Calculated properties

In1 Np1 O8 Y2 [Cmmm, orthorhombic] / r²SCAN / formation enthalpy -2.96 eV per atom
K2LiMnBr5 [Cmc21] / r2SCAN+U+rVV10 / electron effective mass m_n* (density of states) 4.5 m₀ / effective conduction band density of states (300 K) 2.4e+20 per cm³ / gap to the next-higher conduction band in the same spin channel 0.00 eV / effective mass of holes 4.2 m₀ / hole density-of-states effective mass 5.7 m₀ / N_v at 300 K 3.4e+20 per cm³
NaLiB2N2H10 [P-1] / r2SCAN+rVV10 / nearest-neighbour N–H distance 1.02 Å / nearest-neighbour B–H distance 1.23 Å / nearest-neighbour Li–H distance 2.02 Å / nearest-neighbour Na–H distance 2.25 Å
BaSr2Ir [Cmcm] / r2SCAN+rVV10 / average interband ε₂ between 800 and 2500 nm 19
Br6 Mo1 Na1 Tl1 [P-31c, trigonal] / r2SCAN+U+rVV10 / largest spin magnetic moment in an atom-centered sphere 2.23 μB
Cu1 K1 S3 Y1 [P21/m, monoclinic] / r2SCAN+rVV10 / wavelength at the reflectance minimum 510 nm / reflectance R(λ_dip) 9 %
Co1 Ge2 Ir1 Li2 Ti2 [P-4m2, tetragonal] / r²SCAN / cell volume per atom 13.0 Å³/atom
CuV2S4 [Fd-3m] / r2SCAN + spin-orbit coupling / orbital moment of Cu for a-axis magnetisation 0.011 μB / orbital moment of V for a-axis magnetisation -0.031 μB
Fe2 Na2 Np1 O6 [Cm, monoclinic] / r2SCAN+U / computed bandgap energy 1.40 eV
La1 Ni1 Pd1 Sb2 [P4/nmm, tetragonal] / r²SCAN / reflectance at 450 nm 45 % / reflectance at 550 nm 46 % / reflectance at 633 nm 49 % / reflectance at 650 nm 50 %
Na3InAs2 [P21/c] / HSE06 / computed bandgap energy 0.84 eV
platinum silicide [I4/mcm, tetragonal] / r²SCAN / interband imaginary permittivity ε″ at 3 eV 16 / interband imaginary permittivity ε″ at 5 eV 8.0